Calculated properties

- Ra₂FeNbO₆ [I4/mmm, tetragonal]: r²SCAN magnetic moment per atom 0.00 μ_B/atom
- SrBiTaO6 [P312]: GGA-PBE V/N 15.8 Å³/atom
- SnGeS₃ [P2₁/c, monoclinic]: r²SCAN+rVV10 E_f -0.45 eV atom⁻¹
- Si: silicon with 2 Cu and 1 Si added, structure 7d8fbf: our DFT code (PBEsol) energy relative to the initial configuration 0.00 eV
- Pr₂Y₂O₄S₃ [Amm2, orthorhombic]: r²SCAN E_f -3.09 eV atom⁻¹
- NaLi₃SiO₄ [I4₁/a, tetragonal]: r²SCAN magnetic moment per atom 0.00 μ_B/atom
- Mg2GeS4 [Fd-3m]: r²SCAN calculated bandgap energy 0.68 eV
- L10 CuAu(110) [P4/mmm, tetragonal]: r²SCAN vacuum work function 4.88 eV
- Rb₂ZnHfO₄ [I4̄, tetragonal]: r²SCAN calculated density 5.42 g cm⁻³, signed distance to the hull of all other phases (positive above) 56 meV atom⁻¹, cohesive energy (E_coh) 4.96 eV atom⁻¹
- rock-salt CaS [Fm-3m]: HSE calculated bandgap energy 3.41 eV [experiment: band gap = 4.4 eV]
- YbRhIn₂ [Cmcm, orthorhombic]: r²SCAN calculated density 9.67 g cm⁻³, signed distance to the hull of all other phases (positive above) -31 meV atom⁻¹, cohesive energy (E_coh) 3.74 eV atom⁻¹, electronic DOS g(EF) 0.74 per eV per atom
- Zn displaced from its lattice site in GaAs at +0.3% strain: VASP (LDA) activation barrier for pair recombination 0.213 eV, relaxation volume of the pair -5.44 Å³